NbTe2Br2 (P-1) / rVV10 / m_h* (harmonic average over directions): 1.109 m₀ / Voigt–Reuss–Hill shear modulus: 13.92 GPa / E_Hill: 35.66 GPa / Poisson's ratio ν_H in the Hill approximation: 0.281
Mn2As5P3 (P1) / MS0 / m_h* (harmonic average over directions): 1.520 m₀
Ge2NiCl6 (P-3) / MS1 / m_h* (harmonic average over directions): 2.727 m₀ / maximum local spin moment: 1.639 Bohr magnetons
Y2ScCuAg2O6 (C2) / GGA-PBEsol (remark: doubtful) / m_h* (harmonic average over directions): 2.723 m₀
AuCNS (Pnnm) / M11-L (remark: doubtful) / m_h* (harmonic average over directions): 0.837 m₀
As4O7 (P-1) / GGA-PBEsol (remark: doubtful: two programs disagree under PBEsol) / m_h* (harmonic average over directions): 1.853 m₀
CsRb3As4H4 (P1) / r²SCAN+D4 / m_h* (harmonic average over directions): 0.535 m₀ / energy of mixing ΔE_mix (reference states: CsAsH and RbAsH, both in space group C2/m): 4.383 meV atom⁻¹
Li2GaAlO4 (I-4) / r²SCAN+D3(BJ) (remark: doubtful) / m_h* (harmonic average over directions): 3.333 m₀
Rb2HfCl6 (P-3m1) / GGA-PBEsol (remark: doubtful) / m_h* (harmonic average over directions): 1.675 m₀
LaBiGa2O6 (R3) / GGA-PBEsol / m_h* (harmonic average over directions): 1.636 m₀ / Voigt–Reuss–Hill shear modulus: 73.61 GPa / E_Hill: 190.3 GPa / C11: 282.3 GPa / C12: 135.8 GPa
Al2TaNbO8 (Immm) / GGA-PBEsol / m_h* (harmonic average over directions): 1.653 m₀ / Voigt–Reuss–Hill shear modulus: 121.2 GPa / E_Hill: 308.0 GPa / maximum phonon frequency at Γ (simulation cell): 833.3 1/cm / Poisson's ratio ν_H in the Hill approximation: 0.270 / polycrystalline longitudinal sound velocity: 7.939 km s⁻¹
Ba2HfPtO6 (Fm-3m) / r²SCAN+D3(BJ)-ATM / m_h* (harmonic average over directions): 2.013 m₀ / maximum phonon frequency at Γ (simulation cell): 795.4 1/cm